Simulation summary

Mg3ZnTe4 [P-43m], holes | r²SCAN with spin–orbit coupling | thermopower at 900 K for a doping level of 1e+18 cm⁻³ 685 μV K⁻¹ | thermopower at 900 K for a doping level of 1e+19 cm⁻³ 487 μV K⁻¹ | thermopower at 900 K for a doping level of 1e+20 cm⁻³ 293 μV K⁻¹ | thermopower at 900 K for a doping level of 1e+21 cm⁻³ 127 μV K⁻¹
Ni₂FePdO₆ [R3], at 300 K | r²SCAN+U (remark: metallic, and in good metals electrons carry most of the heat; the lattice part leaves out scattering by electrons, so may be too high) | κph 15 W m-1 K-1 | kL (no isotope scattering) 15 W m-1 K-1 | lattice thermal conductivity including grain-boundary scattering (100 nm grains) 8.6 W m-1 K-1 | lattice contribution to the thermal diffusivity 4.8 mm²/s | volumetric heat capacity at constant volume 3.18 MJ/(m³ K) | heat-capacity-weighted phonon–phonon linewidth in per cent of frequency 1.2
NaAlSi [P4/nmm] | r²SCAN with spin–orbit coupling (remark: The undoped crystal's own electrons and holes change the coefficient by 10 μV/K or more up to 10²¹ per cm³ at 300 K, up to 10²¹ at 600 K and up to 10²¹ at 900 K, and the second set's often at heavier doping and lower temperature too. Those values hang on the overlap, and on giving electrons and holes the same relaxation time. r2SCAN can close a real gap. HSE06 gives these bands no gap) | intrinsic Seebeck coefficient along the a axis at 300 K 41 μV K⁻¹ | intrinsic Seebeck coefficient along the a axis at 600 K 54 μV K⁻¹ | intrinsic Seebeck coefficient along the a axis at 900 K 55 μV K⁻¹ | Sc (undoped, 300 K) 49 μV K⁻¹ | Sc (undoped, 600 K) 68 μV K⁻¹ | Sc (undoped, 900 K) 33 μV K⁻¹
CrIrF₆ [R-3], at 600 K | r²SCAN+U | lattice contribution to the thermal conductivity parallel to a 7.0 W m-1 K-1 | κ_lat (b axis) 7.0 W m-1 K-1 | phonon thermal conductivity parallel to c 9.6 W m-1 K-1
LiInMo₃O₈ [P3m1], at 600 K | r²SCAN+U | wavenumber below which modes carry 50% of the heat in a polycrystal with 100 nm grains 100 1/cm | wavenumber below which modes carry 90% of the heat in a polycrystal with 100 nm grains 213 1/cm
ordered TiGe₀.₅Si₁.₅ [Pmmn] | DFT (r2SCAN) | unscreened plasma energy ħω_pl 3.0 eV | rms electron speed at EF 0.47 ×10⁶ m/s | ħω_ln 30 meV | α²F(ω)/ω-weighted RMS phonon energy 34 meV | EPC constant λ × second moment of the phonon energy ⟨ω²⟩ 200 meV² | median phonon energy weighted by α²F(ω)/ω 35 meV
stibnite (Sb₂S₃), hole transport | r²SCAN with spin–orbit coupling | thermopower at 300 K for a doping level of 1e+18 cm⁻³ 544 μV K⁻¹ | thermopower at 300 K for a doping level of 1e+19 cm⁻³ 352 μV K⁻¹ | thermopower at 300 K for a doping level of 1e+20 cm⁻³ 194 μV K⁻¹ | thermopower at 300 K for a doping level of 1e+21 cm⁻³ 73 μV K⁻¹
tetragonal Nb₅Ge₃, Nb 3d level, reference: niobium, in space group 229 | DFT (r2SCAN) | BE relative to EF 203.01 eV | XPS chemical shift 0.71 eV | initial-state BE shift 0.77 eV | final-state contribution to the core-level shift -0.06 eV
SiO₂ [P6₃22], hole transport | HSE06 with spin–orbit coupling | thermopower at 900 K for a doping level of 1e+18 cm⁻³ 827 μV K⁻¹ | thermopower at 900 K for a doping level of 1e+19 cm⁻³ 629 μV K⁻¹ | thermopower at 900 K for a doping level of 1e+20 cm⁻³ 430 μV K⁻¹ | thermopower at 900 K for a doping level of 1e+21 cm⁻³ 233 μV K⁻¹
FeCrV₂O₈ [C2/m] | hybrid DFT (HSE06) | high-frequency dielectric constant 4.77 | index of refraction 2.18 | double refraction 0.010 | below-gap reflectance 0.138 | αe 19.1 Å³ per formula unit
CuZn2InSe4 [I-42m] | DFT (r2SCAN) | highest electromechanical coupling k² in the thickness-shear mode 0.1 % | maximum effective transverse piezoelectric coefficient e31,f 0.09 C/m2 | highest piezoelectric harvester figure of merit 0.1 GPa
ZnAlBS₄ [I-4], at 300 K | DFT (r2SCAN) | lattice contribution to the thermal conductivity parallel to a 13 W m-1 K-1 | κ_lat (b axis) 13 W m-1 K-1 | phonon thermal conductivity parallel to c 16 W m-1 K-1